r2SCAN with the coupling to phonons run on B2 RuTi finished: Sommerfeld constant γ from r2SCAN = 1.20 mJ/(mol K²)
r2SCAN with the coupling to phonons run on LaScS2 in R-3m finished: Sommerfeld constant γ from r2SCAN = 5.71 mJ/(mol K²)